[r2SCAN] BiTa3Sb2O12 in C2/c: net magnetic moment μ = 0.00 Bohr magnetons per atom
[the study of adsorption in the RPA (on RPBE's orbitals and structures)] TiW2Au(001) slab in P42/mmc: RPA energy of atop CO relative to its most stable non-atop site = 0.37 eV
[r2SCAN] NdSm2Ta3O12 in P21/c: clamped-ion dielectric permittivity ε(∞) = 4.65, lowest optical phonon frequency ω_opt(Γ) = 45 cm^-1, max. Gamma-point phonon frequency (incl. LO/TO splitting) = 863 cm^-1
[r²SCAN+rVV10] PdCuBe4 in F-43m: ρ_calc = 6.11 g/cm3, signed distance to the hull of all other phases (positive above) = -6 meV per atom, cohesive energy of the solid = 4.32 eV atom⁻¹, N(EF) = 0.23 per eV per atom